## HfZrSe<sub>3</sub>Te in P-3m1, V<sub>Zr</sub>[0], supercell size: 36 atoms, reference: pure elements
MACE-MPA-0 (machine-learned potential) results
remark: doubtful: it includes the strain energy of another functional's geometry
formation enthalpy: 4.81 eV

## HfTiGe in I4/mmm, neutral B interstitial, 30-atom cell, from the pure elements
optB88-vdW results
remark: doubtful: it includes the strain energy of another functional's geometry
formation enthalpy: -0.41 eV

## Nb<sub>6</sub>CP<sub>2</sub> in C2/m, V<sub>Nb</sub>[0] (14-fold site), supercell size: 27 atoms, reference: pure elements
r²SCAN results
formation enthalpy: 3.37 eV

## Sc2SbS in R3m, neutral S vacancy, 28-atom cell, from the pure elements
r²SCAN results
formation enthalpy: 4.93 eV

## TiWCo<sub>3</sub>Al<sub>3</sub> in P-4m2, V<sub>Ti</sub>[0], supercell size: 32 atoms, reference: pure elements
MACE-MPA-0 (machine-learned potential) results
formation enthalpy: 1.25 eV

## YbCd2 in P63/mmc, neutral Cd vacancy (12-fold site), 36-atom cell, Yb-rich
N12 results
remark: doubtful: it includes the strain energy of another functional's geometry
formation enthalpy: 0.72 eV

## Sr2Bi2O2Te3 in C2/m, neutral Bi-on-Sr antisite, 27-atom cell, from the pure elements
r2SCAN+SOC results
remark: doubtful: it includes the strain energy of another functional's geometry
formation enthalpy: 5.07 eV

## BaZrWN<sub>4</sub> in P2<sub>1</sub>/m, W<sub>Zr</sub>[0], supercell size: 28 atoms, reference: pure elements
MS-PBEl results
remark: doubtful: it includes the strain energy of another functional's geometry
formation enthalpy: 5.22 eV